| Crystal | Symmetry | Theory | Remark | Result |
|---|---|---|---|---|
| Fm-3m PaN(111) on Pmn21 Cu2ZnSiS4(010) | - | r²SCAN+rVV10 | - | shortest nearest-neighbour distance across the interface 2.69 Å; interfacial dipole energy -0.933 eV |
| cubic CdS (110)/tetragonal CuInSe₂ (101) interface, fit 2 | - | r²SCAN+rVV10 | - | work of separation W_sep 0.502 J/m²; shortest nearest-neighbour distance across the interface 2.18 Å; interfacial dipole energy 0.0812 eV |
| cubic CdO (100)/monoclinic BiVO₄ (010) interface | - | r²SCAN+rVV10 | - | work of separation W_sep 0.867 J/m²; shortest nearest-neighbour distance across the interface 2.11 Å; interfacial dipole energy -1.26 eV |
| interface between amorphous Hf₀.₆La₀.₄O₁.₅₄N₀.₁₇ and GaN | - | dielectric-dependent PBE0 | a learned potential made the glass | calculated band-gap energy of the gate insulator 4.84 eV |
| cubic Ba₂MgWO₆ (110) on top of hexagonal MoSe₂ (0001), fit 2 | - | r²SCAN+rVV10 with HSE06 band edges | - | valence band offset (Ba₂MgWO₆ relative to MoSe₂) -1.87 eV; conduction band offset (Ba₂MgWO₆ relative to MoSe₂) 1.02 eV |
| rhombohedral Al1 Sb1 Te1 Zn1 | R3m | r²SCAN | - | calculated band gap 1.6 eV |
| hexagonal GaN (112̄0)/orthorhombic CaTiO₃ (010) interface | - | r²SCAN+rVV10 | - | work of separation W_sep 2.39 J/m²; shortest nearest-neighbour distance across the interface 2.00 Å; interfacial dipole energy 3.49 eV |
| orthorhombic Rh₂O₃ (100) on top of cubic Si (100) | - | r²SCAN+rVV10 with HSE06 band edges | - | valence band offset (Rh₂O₃ relative to Si) -0.675 eV; conduction band offset (Rh₂O₃ relative to Si) 0.772 eV |
| rhombohedral MgPSe₃ (0001) covered by cubic Au (111) | - | r²SCAN+rVV10 with HSE06 band edges | this method failed a lab check: a barrier's change between two metals on one substrate | n-SBH 0.763 eV; p-SBH 2.24 eV |
| cubic Li (100)/orthorhombic CdP₂ (100) interface | - | r²SCAN+rVV10 | this method failed a lab check: work of separation | work of separation W_sep 1.37 J/m² |
| monoclinic InNbO₄ (111̄) covered by cubic PtAl (100) | - | r²SCAN+rVV10 with HSE06 band edges | this method failed a lab check: a barrier's change between two metals on one substrate | n-SBH 1.59 eV; p-SBH 3.28 eV |
| PdGe on AlGaAs2(001) | - | r²SCAN | - | interfacial energy γ 0.903 J/m² |